DFT results

| Formula | Symmetry | Method | Net magnetic moment [μB per atom] |
|---|---|---|---|
| C14 Laves phase EuMg₂ | - | DFT (PBE) | 0.00 |
| tetragonal KZrF₅ | P4/mmm | HSE06 hybrid DFT | 0.00 |
| orthorhombic CuSiO₃ | Pmma | r2SCAN+D4 | 0.00 |
| FeAuF6 | Fm-3m | r2SCAN+U | 0.38 |